{"compound": "rhombohedral Sc2CSe", "space_group": "R3m", "method": "LDA", "cell volume per atom [Å³/atom]": 20.1}
{"compound": "triclinic Cs2KRbIn4O4", "space_group": "P1", "method": "MACE-MPA-0 (machine-learned potential)", "cell volume per atom [Å³/atom]": 28.4}